First-principles data

monoclinic HfO₂ [P2₁/c], hafnium-site manganese (Mn_Hf), charge +1, spin 2, about C1 symmetry
functional: DFT-HSE06
remark: the ground state is unsure
net spin on all the Hf atoms: -0.01 electrons
net spin on all the Mn atoms: 3.04 electrons
net spin on all the O atoms: 0.97 electrons